Calculated properties

a single Au adatom on monolayer MoS2 under 3% of biaxial tension | r²SCAN+rVV10 | nearest-neighbour distance to S at the saddle point for the most facile hop: 2.57 Å | hTS of the easiest hop (zero at the clean surface's outermost atom): 1.96 Å | q_Bader(TS), lowest-barrier hop: 0.04 e | magnitude of the Hirshfeld atomic spin population N↑ − N↓ of the adatom at the easiest hop's saddle point: 0.52 μ_B
reaction MoH2Cp2* → MoH2(Cp)* + (Cp)* on Mo(110) precovered with 1.7 (Cp) per nm², 1.75 nm² cell | harmonic transition-state theory on optB88-vdW//rev-vdW-DF2 (remark: the same calculation in rev-vdW-DF2 missed its lab check on clean surfaces' barriers; an adsorbate's ring lies on the surface, and has nearly left its metal; may be too fast, as any rise to the separated fragments isn't counted) | log10(kf/s⁻¹) at 200 °C: 10.0 | log10(kf/s⁻¹) at 300 °C: 10.6 | log10(kf/s⁻¹) at 400 °C: 10.9
N-decorated O vacancy near the interface of amorphous SiO2 on amorphous InGaZnO4, 5.6 Å into the amorphous SiO2 from interface 1 | HISS (remark: one site in one model; includes a wider rearrangement of the stack; an unsure charge correction; the same calculation in HSE06 missed its lab check) | (+3/+2) charge transition level above the VBM of amorphous InGaZnO4: 1.59 eV
fluorine substituting for oxygen in amorphous indium gallium zinc oxide (In:Ga:Zn = 2:2:1), at an O site originally bonded to Zn at 1.98 Å, Zn at 1.99 Å, In at 2.13 Å, In at 2.33 Å | HSE06 (relaxed in HSE06) (remark: a learned potential made the glass; not checked against measurements; one site in one model; includes a lasting rearrangement of the glass) | Ec − ε(+/−): -0.20 eV
gaseous Si(vinyl)F3, name: trifluoro(vinyl)silane | binary-encounter-Bethe (BEB) theory on G0W0 levels//ωB97X-D3(BJ) (remark: not checked against measurements) | total electron-impact ionization cross section Q_ion(100 eV): 10.2 Å² | total electron-impact ionization cross section Q_ion(200 eV): 8.84 Å² | total electron-impact ionization cross section Q_ion(500 eV): 5.58 Å² | total electron-impact ionization cross section Q_ion(1000 eV): 3.48 Å²
N on O's site in amorphous In-Ga oxide (In:Ga = 1:5), at an O site originally bonded to Ga at 1.86 Å, Ga at 1.89 Å, In at 2.08 Å, Fermi level at the conduction band minimum, against ½N2 and ½O2 | HSE06 (relaxed in HSE06) (remark: a learned potential made the glass; not checked against measurements, and a related check on crystals missed; one site in one model) | formation energy at charge 0: 4.58 eV | formation energy at charge -1: 3.51 eV
the gas-phase protolysis Al(NH2)Cl2 + NH3 → Al(NH2)2Cl + HCl | collision-limit rate theory on r²SCAN-D4//ωB97X-D3(BJ) (remark: the same calculation in ωB97M-V missed its lab check on rates; no saddle was found, and the real rate may be far lower; the pair may be trapped as a complex) | common logarithm of an upper bound on the second-order rate coefficient in cm³ molecule⁻¹ s⁻¹ at 100 °C in the infinite-pressure limit: -18.9 | common logarithm of an upper bound on the second-order rate coefficient in cm³ molecule⁻¹ s⁻¹ at 200 °C in the infinite-pressure limit: -16.8 | common logarithm of an upper bound on the second-order rate coefficient in cm³ molecule⁻¹ s⁻¹ at 300 °C in the infinite-pressure limit: -15.4 | common logarithm of an upper bound on the second-order rate coefficient in cm³ molecule⁻¹ s⁻¹ at 400 °C in the infinite-pressure limit: -14.4
diffusion of the N self-interstitial along the Σ13 (510)[001] symmetric tilt grain boundary in rock-salt TiN | RPBE (remark: not checked against measurements; may depend on the cell's width) | migration barrier along [1-50]: 3.84 eV | lowest-direction migration energy relative to bulk: 0.49 eV | migration barrier in the easiest direction minus the bulk's, plus the segregation energy: -3.84 eV